tantalum mononitride (TaN) (P-6m2), free-standing (0001) slab, 1.3 nm thick,, 9 atomic layers, Ta-terminated on both sides, ordered F adlayer of 6.7 atoms/nm² on the top surface, T = 300 K, transport along [1-100]; RPBE on rescaled r²SCAN geometries (remark: not checked against measurements; a slightly lower magnetic state may exist); ballistic conductance per unit width 5.22 G₀/nm; G_ballistic/A 0.309 ×10¹⁵ S/m²; Sharvin conductance per unit area relative to the bulk value 7.47; (σ/τ)/(σ/τ)_bulk at equal constant τ 6.32
hafnium mononitride (HfN) (Fm-3m), free-standing (110) slab, 0.64 nm thick,, 4-layer slab at 300 K, current in the [1-10] direction; PBEsol + non-self-consistent spin-orbit coupling on rescaled r²SCAN geometries (remark: not checked against measurements; functionals differ widely on its moments; very sensitive to the Fermi level; run without spin, though it may be magnetic); ballistic conductance per unit width at E − E_F = -0.2 eV 4.56 G₀/nm; ballistic conductance per unit width at E − E_F = -0.1 eV 4.27 G₀/nm; ballistic conductance per unit width at E − E_F = +0.1 eV 9.35 G₀/nm; ballistic conductance per unit width at E − E_F = +0.2 eV 10.8 G₀/nm
W2N (I41/amd), free-standing 0.64 nm thick (100) film, 3 atomic layers, 300 K, current along [001]; RPBE on rescaled r²SCAN geometries (remark: not checked against measurements); ballistic conductance per unit width 4.32 G₀/nm; G_ballistic/A 0.515 ×10¹⁵ S/m²; Sharvin conductance per unit area relative to the bulk value 0.714; (σ/τ)/(σ/τ)_bulk at equal constant τ 0.475
triniobium aluminide (Nb3Al) (Pm-3n), free-standing (100) slab, 1.76 nm thick,, 13 atomic layers thick, two Al/Nb-terminated surfaces, T = 300 K, current parallel to the more resistive in-plane <100> axis; PBEsol on rescaled r²SCAN geometries (remark: not checked against measurements; functionals differ widely on its moments); ballistic conductance per unit width at E − E_F = -0.2 eV 10.6 G₀/nm; ballistic conductance per unit width at E − E_F = -0.1 eV 9.97 G₀/nm; ballistic conductance per unit width at E − E_F = +0.1 eV 9.84 G₀/nm; ballistic conductance per unit width at E − E_F = +0.2 eV 10.7 G₀/nm
zirconium mononitride (ZrN) (Fm-3m), free-standing (111) slab, 3.04 nm thick,, conduction along [10-1] at 300 K, 23 layers of atoms, each face ending in zirconium; PBEsol on rescaled r²SCAN geometries (remark: not checked against measurements; functionals differ widely on its moments; another spin state competes); ballistic conductance per unit width 27.1 G₀/nm; G_ballistic/A 0.695 ×10¹⁵ S/m²; Sharvin conductance per unit area relative to the bulk value 0.607; (σ/τ)/(σ/τ)_bulk at equal constant τ 0.338; relative contribution of the higher-conductance spin channel to the ballistic conductance 50 %
AlCu3 (Pmmn), free-standing (001) slab, 0.45 nm thick,, 4 atomic planes, both surfaces mixed Al-Cu, terminating cut 0.77 Å above the next Cu plane, b longer than a, at 300 K, conduction along [100]; r2SCAN (remark: not checked against measurements); ballistic conductance per unit width 6.63 G₀/nm; G_ballistic/A 1.15 ×10¹⁵ S/m²; Sharvin conductance per unit area relative to the bulk value 1.09; (σ/τ)/(σ/τ)_bulk at equal constant τ 0.983
Al2Sc (Fd-3m), free-standing 1.07 nm thick (100) film, 11 atomic layers, both faces Al-terminated, 300 K, current along the less conductive in-plane <110> axis; r2SCAN (remark: not checked against measurements); ballistic conductance per unit width 4.74 G₀/nm; G_ballistic/A 0.343 ×10¹⁵ S/m²; Sharvin conductance per unit area relative to the bulk value 0.630; (σ/τ)/(σ/τ)_bulk at equal constant τ 0.373
rhenium (Re) (P63/mmc), free-standing (0001) slab, 0.89 nm thick,, 4-layer slab at 300 K, current in the [1-100] direction; PBEsol + non-self-consistent spin-orbit coupling on rescaled r²SCAN geometries (remark: not checked against measurements); ballistic conductance per unit width at E − E_F = -0.2 eV 14.3 G₀/nm; ballistic conductance per unit width at E − E_F = -0.1 eV 13.3 G₀/nm; ballistic conductance per unit width at E − E_F = +0.1 eV 12.2 G₀/nm; ballistic conductance per unit width at E − E_F = +0.2 eV 12.0 G₀/nm
HfAl3 (I4/mmm), free-standing (112) slab, 1.17 nm thick,, D0₂₂ structure, 5 atomic layers, 300 K, current along [11-1]; PBEsol + non-self-consistent spin-orbit coupling on rescaled r²SCAN geometries (remark: not checked against measurements); ballistic conductance per unit width at E − E_F = -0.2 eV 5.46 G₀/nm; ballistic conductance per unit width at E − E_F = -0.1 eV 5.10 G₀/nm; ballistic conductance per unit width at E − E_F = +0.1 eV 6.88 G₀/nm; ballistic conductance per unit width at E − E_F = +0.2 eV 6.52 G₀/nm
osmium monosilicide (OsSi) (Pm-3m), free-standing (111) slab, 0.76 nm thick,, conduction along [10-1] at 300 K, 9 layers of atoms, each face ending in silicon; PBEsol + non-self-consistent spin-orbit coupling on rescaled r²SCAN geometries (remark: not checked against measurements); ballistic conductance per unit width at E − E_F = -0.2 eV 7.06 G₀/nm; ballistic conductance per unit width at E − E_F = -0.1 eV 6.63 G₀/nm; ballistic conductance per unit width at E − E_F = +0.1 eV 4.72 G₀/nm; ballistic conductance per unit width at E − E_F = +0.2 eV 4.14 G₀/nm
Al3Pd2 (P-3m1), free-standing (10-10) slab, 1.9 nm thick,, conduction along [0001] at 300 K, 16 layers of atoms, each face ending in aluminum; r2SCAN (remark: not checked against measurements); ballistic conductance per unit width at E − E_F = -0.2 eV 8.38 G₀/nm; ballistic conductance per unit width at E − E_F = -0.1 eV 8.00 G₀/nm; ballistic conductance per unit width at E − E_F = +0.1 eV 8.06 G₀/nm; ballistic conductance per unit width at E − E_F = +0.2 eV 8.47 G₀/nm
tantalum arsenide (TaAs) (I41md), free-standing (001) slab, 2.34 nm thick,, asymmetric slab of 16 atomic layers, Ta-terminated top surface, T = 300 K, transport along the lower-conductivity in-plane <100> direction; RPBE on rescaled r²SCAN geometries (remark: not checked against measurements; a lower magnetic state may have been missed; the relaxation wasn't fully converged); ballistic conductance per unit width 6.73 G₀/nm; G_ballistic/A 0.220 ×10¹⁵ S/m²; Sharvin conductance per unit area relative to the bulk value 5.44; (σ/τ)/(σ/τ)_bulk at equal constant τ 3.84; ratio of majority-spin to total ballistic conductance 50 %
Al3Os2 (I4/mmm), free-standing (001) slab, 2.83 nm thick,, 20-atomic-layer slab, both surfaces Al-terminated, unrelaxed spacing of 1.26 Å to the subsurface Os layer, T = 300 K, transport along [010]; PBEsol + non-self-consistent spin-orbit coupling on rescaled r²SCAN geometries (remark: not checked against measurements); ballistic conductance per unit width at E − E_F = -0.2 eV 29.0 G₀/nm; ballistic conductance per unit width at E − E_F = -0.1 eV 24.2 G₀/nm; ballistic conductance per unit width at E − E_F = +0.1 eV 17.3 G₀/nm; ballistic conductance per unit width at E − E_F = +0.2 eV 14.7 G₀/nm
Al3Pt2 (P-3m1), free-standing (01-12) slab, 0.63 nm thick,, 9-layer slab at 300 K, current in the [01-1-1] direction; PBEsol on rescaled r²SCAN geometries (remark: not checked against measurements); ballistic conductance per unit width 3.23 G₀/nm; G_ballistic/A 0.395 ×10¹⁵ S/m²; Sharvin conductance per unit area relative to the bulk value 0.885; (σ/τ)/(σ/τ)_bulk at equal constant τ 0.407
TiSi2 (Fddd), free-standing 2.98 nm thick (001) film, with a the shortest axis and c the longest, 14 atomic layers, with 5.1 F atoms/nm² adsorbed in an ordered layer on the top face, 300 K, current along [1-10]; RPBE on rescaled r²SCAN geometries (remark: not checked against measurements); ballistic conductance per unit width 17.7 G₀/nm; G_ballistic/A 0.456 ×10¹⁵ S/m²; Sharvin conductance per unit area relative to the bulk value 0.743; (σ/τ)/(σ/τ)_bulk at equal constant τ 0.561; G_bal/G_bal,clean along the same crystal direction 0.972
tantalum phosphide (TaP) (I41md), free-standing (001) slab, 1.14 nm thick,, thickness: 8 atomic layers, termination: asymmetric (Ta on top), top-side adsorbate: ordered H at 9 atoms/nm², temperature: 300 K, transport axis: in-plane <100> with the lower conductance; PBEsol + non-self-consistent spin-orbit coupling on rescaled r²SCAN geometries (remark: not checked against measurements); ballistic conductance per unit width 4.51 G₀/nm; G_ballistic/A 0.308 ×10¹⁵ S/m²; Sharvin conductance per unit area relative to the bulk value 8.63; (σ/τ)/(σ/τ)_bulk at equal constant τ 5.98